La5YO9 (P3m1, #156) / SevenNet-l3i5 (machine-learned potential) / lowest zone-center optical phonon frequency (negative if imaginary) 44.51 1/cm
Pd2BC2 (I4/mmm) / SevenNet-l3i5 (machine-learned potential) / lowest zone-center optical phonon frequency (negative if imaginary) 29.45 1/cm
In2GaP3 (I-4m2, #119) / LDA / lowest zone-center optical phonon frequency (negative if imaginary) 63.34 1/cm
Ta2MoC3 (P-3m1, #164) / PET-OMat-S (machine-learned potential) / lowest zone-center optical phonon frequency (negative if imaginary) 84.06 1/cm
CdHg2Zn2Te5 (Imm2, #44) / Stillinger-Weber (force field) / lowest zone-center optical phonon frequency (negative if imaginary) 33.39 1/cm
hexagonal ReB2, uniaxial [1-100] strain of -1% / r²SCAN / lowest zone-center optical phonon frequency (negative if imaginary) 153.1 1/cm
cubic perovskite CaMoO3 (Pm-3m) / GGA-PBE / lowest zone-center optical phonon frequency (negative if imaginary) -68.01 1/cm
K2PdC2 (P-3m1, #164) / GGA-PBEsol / lowest zone-center optical phonon frequency (negative if imaginary) 52.64 1/cm / mean electronic dielectric constant ε∞ 5.670 / static refractive index n(0) averaged over directions 2.381
CaZnSn2O6 (R3, #146) / rigid-ion Morse (force field) / lowest zone-center optical phonon frequency (negative if imaginary) 122.6 1/cm
MgBeO2 (P3m1, #156), uniaxial [1-100] strain of +1.5% / GGA-PBEsol / lowest zone-center optical phonon frequency (negative if imaginary) 211.3 1/cm / mean electronic dielectric constant ε∞ 3.127 / static refractive index n(0) averaged over directions 1.768
Hf2Li (I4/mmm, #139) / MACE-MPA-0 (machine-learned potential) (remark: doubtful: it relaxed to a cell whose proportions differ from the given one's by over 8%) / lowest zone-center optical phonon frequency (negative if imaginary) 109.6 1/cm
Fe2CoPd (Cmmm, #65) / PET-OMat-S (machine-learned potential) / lowest zone-center optical phonon frequency (negative if imaginary) 89.63 1/cm
CsAsF6 (R-3, #148), in the unit cell of CsSbF6 / LDA / lowest zone-center optical phonon frequency (negative if imaginary) 60.54 1/cm / mean electronic dielectric constant ε∞ 2.165 / static refractive index n(0) averaged over directions 1.472 / birefringence (ne − no) 0.011
SrPbZrOsO6 (I-4, #82) / MACE-MPA-0 (machine-learned potential) / lowest zone-center optical phonon frequency (negative if imaginary) -44.58 1/cm
PbZnS2 (P3m1) / PET-OMat-S (machine-learned potential) / lowest zone-center optical phonon frequency (negative if imaginary) 31.63 1/cm
SrAgAs (P6_3/mmc, #194) / GGA-PBE / lowest zone-center optical phonon frequency (negative if imaginary) 50.07 1/cm
Ge3S2Se (I4/mmm) / SevenNet-0 (machine-learned potential) / lowest zone-center optical phonon frequency (negative if imaginary) -169.5 1/cm
Ag2Ge2O3 (R-3m) / PET-OMAD-S (machine-learned potential) / lowest zone-center optical phonon frequency (negative if imaginary) -144.1 1/cm
In3GaTe4 (P3m1, #156) / PET-OMat-S+D3(BJ) (machine-learned potential) / lowest zone-center optical phonon frequency (negative if imaginary) 19.36 1/cm
LaTaO4 (P2/c, #13), +1% [001] uniaxial strain, lateral dimensions fixed / PET-OMat-S (machine-learned potential) / lowest zone-center optical phonon frequency (negative if imaginary) 94.71 1/cm
MnI2, nanosheet / r²SCAN / lowest zone-center optical phonon frequency (negative if imaginary) 60.02 1/cm
Sr2HfNbO6 (P4/mmm, #123) / SevenNet-0 (machine-learned potential) / lowest zone-center optical phonon frequency (negative if imaginary) 43.46 1/cm
tetragonal PbTiO3, biaxially strained by +1.5% in the (100) plane / PBEsol+U / lowest zone-center optical phonon frequency (negative if imaginary) 52.69 1/cm
InAlAsSb (P-4m2, #115) / PBEsol+D3(BJ) / lowest zone-center optical phonon frequency (negative if imaginary) 39.02 1/cm
VN (P6_3/mmc, #194), biaxially strained by -1% in the (0001) plane / r²SCAN / lowest zone-center optical phonon frequency (negative if imaginary) 290.5 1/cm
Nb2Mo3Co3 (Amm2) / PET-OMat-S (machine-learned potential) / lowest zone-center optical phonon frequency (negative if imaginary) -65.55 1/cm
fluorite-type Al2Cu, biaxially strained by -3% in the (001) plane / r²SCAN / lowest zone-center optical phonon frequency (negative if imaginary) 262.3 1/cm
Sc2InAlN4 (Pmmm, #47) / PET-MAD-S 1.6 (machine-learned potential) / lowest zone-center optical phonon frequency (negative if imaginary) -105.9 1/cm
MgZnHf2O6 (R3, #146) / SevenNet-0 (machine-learned potential) / lowest zone-center optical phonon frequency (negative if imaginary) 106.4 1/cm
CdZnTe2 (P-4m2, #115), uniaxial [100] strain of -1.5% / bond-order (force field) / lowest zone-center optical phonon frequency (negative if imaginary) 88.30 1/cm
La2Cl3I3 (Amm2), +1.5% uniaxial strain along [100], other dimensions held / PBE+D3(BJ) / lowest zone-center optical phonon frequency (negative if imaginary) 46.72 1/cm / mean electronic dielectric constant ε∞ 5.007
MgCdSe2 (P3m1, #156) / GGA-PBE / lowest zone-center optical phonon frequency (negative if imaginary) 44.90 1/cm / mean electronic dielectric constant ε∞ 5.843 / static refractive index n(0) averaged over directions 2.417